Task: estimate the PBEsol result for a 6-atom Re cluster on monolayer WSe2 (unreacted with the surface) (remark: the same calculation in r2SCAN+rVV10 missed its lab check).
Answer: energy of the heaped or upright form less the flat-lying form -3.41 eV

Q: What does PBEsol give for the clean α-Al2O3(0001) surface with an adsorbed Sb_5 cluster (no reaction with the surface) (remark: the same calculation in r2SCAN+rVV10 missed its lab check; the flat form isn't level)?
A: The energy of the heaped or upright form less the flat-lying form is 0.00 eV.

Q: What does PBEsol give for a 5-atom Mo cluster on α-cristobalite SiO2(101) with 4.9 single silanols per nm² (unreacted with the surface) (remark: the same calculation in r2SCAN+rVV10 missed its lab check; may include a change of the surface itself; rests on an intact structure that is metastable against reacting with the surface; the flat form isn't level)?
A: The energy of the heaped or upright form less the flat-lying form is -2.66 eV.

Task: estimate the PBEsol result for Mo_2 on β-Si3N4(10-10) (4.5 NH2 nm⁻² and 4.5 NH nm⁻²) (no reaction with the surface) (remark: the same calculation in r2SCAN+rVV10 missed its lab check; may include a change of the surface itself; the flat form isn't level).
Answer: energy of the heaped or upright form less the flat-lying form -0.05 eV

Task: estimate the PBEsol result for cluster of 6 Ta atoms on Cu(100) (no reaction with the surface) (remark: the same calculation in r2SCAN+rVV10 missed its lab check; a larger cell may hold a lower, longer shape; rests on an intact structure that is metastable against reacting with the surface).
Answer: energy of the heaped or upright form less the flat-lying form 0.23 eV

Q: What does RPBE give for Cu_4/TiN(100) (clean surface) (no reaction with the surface) (remark: the same calculation in r2SCAN+rVV10 missed its lab check)?
A: The energy of the heaped or upright form less the flat-lying form is 0.04 eV.

Task: estimate the RPBE result for Pd_6 on Ru(0001)-(2×2)-O (0.25 ML, hcp sites) (no reaction with the surface) (remark: the same calculation in r2SCAN+rVV10 missed its lab check; a larger cell may hold a lower, longer shape; rests on an intact structure that is metastable against reacting with the surface).
Answer: energy of the heaped or upright form less the flat-lying form 0.49 eV

Task: estimate the RPBE result for Cu_4/CoSi2(111) (bare, Si-Co-Si-terminated) (no reaction with the surface) (remark: the same calculation in r2SCAN+rVV10 missed its lab check; the flat form isn't level).
Answer: energy of the heaped or upright form less the flat-lying form 1.40 eV

Task: estimate the rev-vdW-DF2 result for a 3-atom Ir cluster on monolayer h-BN (unreacted with the surface) (remark: the same calculation in r2SCAN+rVV10 missed its lab check).
Answer: energy of the heaped or upright form less the flat-lying form -0.64 eV

Q: What does r²SCAN+rVV10 give for adsorbed Ag cluster of size n = 4 on Ag(111) (no reaction with the surface) (remark: this method missed its lab check)?
A: The energy of the heaped or upright form less the flat-lying form is 0.58 eV.

Task: estimate the PBEsol result for Ti_4/MgO(100) (clean surface) (no reaction with the surface) (remark: the same calculation in r2SCAN+rVV10 missed its lab check).
Answer: energy of the heaped or upright form less the flat-lying form 1.32 eV

Task: estimate the PBEsol result for Mo_6 cluster on the clean distorted cubic TaN(100) surface (no reaction with the surface) (remark: the same calculation in r2SCAN+rVV10 missed its lab check; rests on an intact structure that is metastable against reacting with the surface; a soft, vacancy-free slab, unlike the real crystal).
Answer: energy of the heaped or upright form less the flat-lying form 0.39 eV

Q: What does r²SCAN+rVV10 give for Cu_5 on Cl-terminated Si(100)-(2×1), one Cl per dimer atom (no reaction with the surface) (remark: this method missed its lab check; an atom lies within the surface; rests on an intact structure that is metastable against reacting with the surface)?
A: The energy of the heaped or upright form less the flat-lying form is -0.16 eV.

Task: estimate the rev-vdW-DF2 result for a 3-atom Pt cluster on monolayer WS2 (unreacted with the surface) (remark: the same calculation in r2SCAN+rVV10 missed its lab check).
Answer: energy of the heaped or upright form less the flat-lying form -0.76 eV

Q: What does rev-vdW-DF2 give for Ag_6 on graphene (no reaction with the surface) (remark: the same calculation in r2SCAN+rVV10 missed its lab check)?
A: The energy of the heaped or upright form less the flat-lying form is 0.20 eV.

Q: What does r²SCAN+rVV10 give for cluster of 6 In atoms on W(110) (no reaction with the surface) (remark: this method missed its lab check; a larger cell may hold a lower, longer shape)?
A: The energy of the heaped or upright form less the flat-lying form is 1.21 eV.

Q: What does r²SCAN+rVV10 give for a 6-atom Cu cluster on monolayer 1T-HfS2 (unreacted with the surface) (remark: this method missed its lab check; the flat form isn't level)?
A: The energy of the heaped or upright form less the flat-lying form is -0.27 eV.

Task: estimate the PBEsol result for Ir4 cluster on freestanding monolayer MoS2 with one in 16 top S atoms missing (no reaction with the surface) (remark: the same calculation in r2SCAN+rVV10 missed its lab check).
Answer: energy of the heaped or upright form less the flat-lying form -1.35 eV

Task: estimate the RPBE result for W_6/TiC(100) (clean surface) (no reaction with the surface) (remark: the same calculation in r2SCAN+rVV10 missed its lab check).
Answer: energy of the heaped or upright form less the flat-lying form 0.91 eV

Q: What does PBEsol give for Ir_3/ZrN(100) (clean surface) (no reaction with the surface) (remark: the same calculation in r2SCAN+rVV10 missed its lab check)?
A: The energy of the heaped or upright form less the flat-lying form is -0.07 eV.

Task: estimate the PBEsol result for a 4-atom Au nanocluster on the clean (10-10) face of wurtzite-type ZnO (no reaction with the surface) (remark: the same calculation in r2SCAN+rVV10 missed its lab check; a larger cell may hold a lower, longer shape).
Answer: energy of the heaped or upright form less the flat-lying form 0.12 eV

Q: What does rev-vdW-DF2 give for a 2-atom Cu cluster on bare InP(110) (unreacted with the surface) (remark: the same calculation in r2SCAN+rVV10 missed its lab check; rests on an intact structure that is metastable against reacting with the surface)?
A: The energy of the heaped or upright form less the flat-lying form is 0.82 eV.

Task: estimate the r²SCAN+rVV10 result for cluster of 4 Sn atoms on Ti(0001) (no reaction with the surface) (remark: this method missed its lab check; the slab's magnetism may be an artefact).
Answer: energy of the heaped or upright form less the flat-lying form 0.52 eV

Q: What does PBEsol give for cluster of 5 Rh atoms on Ta(110) (no reaction with the surface) (remark: the same calculation in r2SCAN+rVV10 missed its lab check)?
A: The energy of the heaped or upright form less the flat-lying form is 3.21 eV.